Computed values

DFT-PBE gives CSi7 (space group R3m) a density of states within about 0.2 eV of the Fermi energy of 0.039 states/eV per atom. WC gives CsCl-type CaPd (space group Pm-3m) a density of states within about 0.2 eV of the Fermi energy of 0.398 states/eV per atom.